{"formula": "gaseous CrO2(OH)2⁺", "case": "doublet, cation of: dihydroxodioxochromium", "xc": "ωB97X-D3(BJ)", "shortest distance from the central chromium atom to a ligand oxygen atom [angstrom]": 1.518, "longest centre–ligand distance r_max(Cr–O) [angstrom]": 1.686, "minimum O-Cr-O angle [deg]": 100, "max. bond angle O-Cr-O [deg]": 113}
{"formula": "gaseous CrO2(OH)2", "xc": "PBE0-D3(BJ)", "min. d(Cr-O) (central atom–ligand) [angstrom]": 1.545, "maximum centre–ligand Cr–O bond distance [angstrom]": 1.742, "IAO atomic charge at the Cr center [e]": 1.53, "q_Bader(Cr), central atom [e]": 2.21}
{"formula": "gaseous CrO2(OH)2⁻", "case": "doublet, anion of: dihydroxodioxochromium", "xc": "ωB97X-D3(BJ)", "shortest distance from the central chromium atom to a ligand oxygen atom [angstrom]": 1.586, "longest centre–ligand distance r_max(Cr–O) [angstrom]": 1.851, "minimum O-Cr-O angle [deg]": 93, "max. bond angle O-Cr-O [deg]": 117}